DFT results

When Cs2RbTaS8 in I-42m, no. 121 is calculated with LDA, the bulk modulus is 24 GPa.

We ran PET-OMat-S (machine-learned potential) on SrTaO$_2$Se in P4/mmm, #123 and found that its bulk modulus is 115 GPa.